When a substitutional silver impurity at the copper site (next to 10 Cu and 2 Rh) in RhCu8 (I4/mmm, #139) (1 in 24) is calculated with DFT-PBEsol, the substitution energy E_sub is 0.52 eV.
When a substitutional scandium impurity at the copper site (site 2 of 2) in enargite-type Cu3SbS4 (1 in 12) is calculated with PET-OMat-S (machine-learned potential), the substitution energy E_sub is -2.87 eV.
When a substitutional tin impurity at the lead site in tetragonal perovskite PbTiO3 (1 in 8) is calculated with DFT-HSE06 (remark: doubtful: it includes the strain energy of another functional's geometry), the substitution energy E_sub is 0.16 eV.
When a substitutional copper impurity at the chromium site in CrPt6In (P4/mmm, #123) (1 in 4) is calculated with BEEF-vdW (remark: doubtful: it includes the strain energy of another functional's geometry), the substitution energy E_sub is 0.58 eV.
We ran DFT-HSE06 on a substitutional silicon impurity at the gallium site in SrCuGa2Al (I-4m2, #119) (1 in 10) and found that its substitution energy E_sub is -0.08 eV.
When Cu substituting for Ni (site 3 of 3) in CoPdNi6 (Cmmm) (1 in 24) is calculated with DFT-PBEsol, the substitution energy E_sub is 0.19 eV.
We ran MACE-MPA-0 (machine-learned potential) on In substituting for Au in ZrAu (P4/nmm) (1 in 16) and found that its substitution energy E_sub is 0.93 eV.
We ran PET-OMAD-S (machine-learned potential) on a substitutional germanium impurity at the molybdenum site (site 1 of 2) in δ3-MoN (1 in 16) and found that its substitution energy E_sub is 3.77 eV.
When Se substituting for As (site 2 of 3) in In4Al3P4As3 (Cm) (1 in 9) is calculated with SevenNet-0 (machine-learned potential), the substitution energy E_sub is -0.49 eV.
When a substitutional arsenic impurity at the germanium site (next to 2 Ir and 2 Ni) in La2Ni3IrGe4 (Cmm2, #35) (1 in 12) is calculated with DFT-PBEsol, the substitution energy E_sub is -0.19 eV.
When a substitutional iodine impurity at the selenium site in 1T-VSe2 (P-3m1, #164) (1 in 18) is calculated with rVV10, the substitution energy E_sub is -0.21 eV.
When a substitutional arsenic impurity at the tin site (site 2 of 2) in Sn3Te4 (R-3m, #166) (1 in 12) is calculated with BEEF-vdW (remark: doubtful: it includes the strain energy of another functional's geometry), the substitution energy E_sub is 0.63 eV.
When a substitutional titanium impurity at the arsenic site in Ag2VAsO6 (P-1, #2) (1 in 4) is calculated with GAM (remark: doubtful: it includes the strain energy of another functional's geometry), the substitution energy E_sub is -2.43 eV.
When a substitutional mercury impurity at the zinc site in CaZnIn5 (P4/mmm, #123) (1 in 4) is calculated with r2SCAN+D3(BJ), the substitution energy E_sub is 0.17 eV.
We ran DFT-HSE06 on a substitutional tellurium impurity at the sulfur site (site 1 of 3) in wurtzite-stannite Cu2ZnSnS4 (1 in 16) (remark: doubtful: it includes the strain energy of another functional's geometry) and found that its substitution energy E_sub is 0.88 eV.
When a substitutional nickel impurity at the palladium site in B20 PdAl (1 in 16) is calculated with PET-OMat-S (machine-learned potential), the substitution energy E_sub is 0.71 eV.